First-principles data

At the r2SCAN+rVV10 level, the band of the Si-O stretch of OH bonded to Hf and Si (one mode per cell) at the reacting site before the step O-HfI3* + H → O-HfI2* + HI (earlier: HfI4 binds at O-H and loses I as HI) on α-cristobalite SiO2(101) with 4.9 single silanols per nm² (1.6 nm² cell) shows an average interatomic distance in the bonds that stretch of 1.679 Å and a Cartesian interatomic force constant along the bond of 18.0 eV/Å².